DFT results

Formula  Space group  Case  Functional  Result
In3B3As2Sb4  P3m1  -  DFT (r2SCAN)  volume per atom 23.5 A^3/atom
CaAuAgGe₂  F222, no. 22  -  DFT (r2SCAN)  unit-cell parameter c 10.68 Å; ρ_calc 8.014 g/cm3; average nearest-neighbor distance ⟨d_NN⟩ 2.676 Å; average distance d_avg from Ge to the 5 nearest atoms 2.583 Å
ZrSe  Pnma  on the lattice of TiSe  DFT (r2SCAN)  average nearest-neighbor distance ⟨d_NN⟩ 2.587 Å; average Zr-site bond length (8 nearest neighbors) 2.737 Å
YCoC2  Amm2  -  DFT-PBEsol  B_0 183 GPa
MoSnPb  Ima2, no. 46  -  DFT-PBEsol  B_0 118 GPa
In3As2  R-3m  -  MS-B86bl  density of electronic states g(E) within roughly 0.2 eV on either side of the Fermi level 0.348 states/eV per atom
Sc4In2C  I4/mmm  on the lattice of Sc4In2O  DFT-PBEsol  calculated bandgap energy 0.00 eV
Ti3Zn2Sn  P4/mmm  -  DFT (r2SCAN)  density of electronic states g(E) within roughly 0.2 eV on either side of the Fermi level 0.848 states/eV per atom